According to r²SCAN+rVV10, the band of the Si-H stretch of SiH bonded to two Si and Sn (one mode per cell) at the reacting site before the step H* + H* → H2(g) (at the two atoms of one dimer (Si-H and Sn-H)) on otherwise adsorbate-free Si(001)(2×1) (lateral cell size 2.4 nm²) has an average length of the stretching bonds of 1.491 Å and a Cartesian spring constant between the bonded atoms along the internuclear axis of 16.3 eV/Å².

At the optB86b-vdW on r²SCAN geometries level, Si migration by the vacancy mechanism in PtAl2 in Fm-3m (on Al's site, paired with a vacancy of Al, rich limits set by the pure elements or spontaneous vacancies, ignoring other compounds) (remark: the same calculation in r2SCAN missed its lab check; diffusion in real samples may be far faster) shows an Ea for diffusion, equilibrium cv, Pt-rich of 2.23 eV and an Ea for diffusion, equilibrium cv, Al-rich of 3.56 eV.